{"formula": "TeSe₂", "sg": "C2, #5", "xc": "r2SCAN+rVV10 and r2SCAN", "remark": "signs depend on the cell's orientation", "piezoelectric coefficient d14 [pC/N]": 37.9, "piezoelectric coefficient d16 [pC/N]": 90.0, "piezoelectric coefficient d21 [pC/N]": 70.5, "piezoelectric coefficient d22 [pC/N]": -100, "piezoelectric coefficient d23 [pC/N]": 1.6, "piezoelectric coefficient d25 [pC/N]": -38.8}
{"formula": "Zn2FeV3O8", "sg": "R-3m", "xc": "r2SCAN+U and HSE06", "vibrational frequency with the highest IR intensity [cm⁻¹]": 422, "integrated IR intensity (strongest peak) [km/mol]": 4518, "infrared intensity sum [km/mol]": 10552, "max. polar LO freq. [cm⁻¹]": 689}
{"formula": "SrLaFeO4", "sg": "I4mm", "xc": "r2SCAN+U and HSE06", "vibrational frequency with the highest IR intensity [cm⁻¹]": 245, "integrated IR intensity (strongest peak) [km/mol]": 2100, "infrared intensity sum [km/mol]": 6750, "max. polar LO freq. [cm⁻¹]": 711}
{"formula": "Mg3WN3", "sg": "Cmcm", "case": "at 600 K", "xc": "r2SCAN meta-GGA", "phonon frequency below which 50% of the heat is carried for a grain size of 100 nm [cm⁻¹]": 88, "phonon frequency below which 90% of the heat is carried for a grain size of 100 nm [cm⁻¹]": 342}
{"formula": "PbVO3Cl", "sg": "Pnma", "case": "electrons", "xc": "r2SCAN + SOC", "Seebeck coefficient (1e+18 cm⁻³ doping, 600 K) [μV K⁻¹]": -739, "Seebeck coefficient (1e+19 cm⁻³ doping, 600 K) [μV K⁻¹]": -541, "Seebeck coefficient (1e+20 cm⁻³ doping, 600 K) [μV K⁻¹]": -342, "Seebeck coefficient (1e+21 cm⁻³ doping, 600 K) [μV K⁻¹]": -142}
{"formula": "Ba3NiSn2O9", "sg": "P-3m1", "case": "at 300 K", "xc": "r2SCAN+U", "50% thermal conductivity accumulation frequency [cm⁻¹]": 61, "90% thermal conductivity accumulation frequency [cm⁻¹]": 218}
{"formula": "manganese chromium tantalum oxide (Mn₂CrTaO₆)", "sg": "R3, #146", "xc": "r2SCAN+U", "remark": "without LO-TO splitting", "highest Γ-point phonon frequency [cm⁻¹]": 795}
{"formula": "NaZn(CO3)(OH)", "sg": "Pc", "xc": "r2SCAN meta-GGA", "remark": "signs depend on the cell's orientation", "piezoelectric coefficient d31 [pC/N]": 0.2, "piezoelectric coefficient d32 [pC/N]": -9.3, "piezoelectric coefficient d33 [pC/N]": 8.8, "piezoelectric coefficient d35 [pC/N]": -13.3}